DFT results

## Na₃Ni₂CoO₆ [#12]
r2SCAN+U results
mean local plus induced spin moment per Ni atom: 1.5 Bohr magnetons
mean local plus induced spin moment per Co atom: 1 Bohr magnetons

## KLi₄Ag₃Cl₁₂ [#204]
r2SCAN meta-GGA results
mean local plus induced spin moment per Ag atom: 0.66 Bohr magnetons

## Cu₂FeIrO₄ [#164]
r2SCAN+U results
mean local plus induced spin moment per Fe atom: 5 Bohr magnetons

## PdPt [#141]
r2SCAN meta-GGA results
mean local plus induced spin moment per Pd atom: 0.36 Bohr magnetons
mean local plus induced spin moment per Pt atom: 0.52 Bohr magnetons

## Eu₃Ni₄Ga₄ [#217]
r2SCAN+U results
mean local plus induced spin moment per Eu atom: 7.17 Bohr magnetons

## Ba₂Co(SeO₃)₂Cl₂ [#58]
r2SCAN+U results
mean local plus induced spin moment per Co atom: 3 Bohr magnetons

## MnCr₂Se₄ [#227]
r2SCAN meta-GGA results
mean local plus induced spin moment per Mn atom: 5 Bohr magnetons
mean local plus induced spin moment per Cr atom: 3 Bohr magnetons

## FeGaF5 [C2/m]
r2SCAN+U results
mean local plus induced spin moment per Fe atom: 4 Bohr magnetons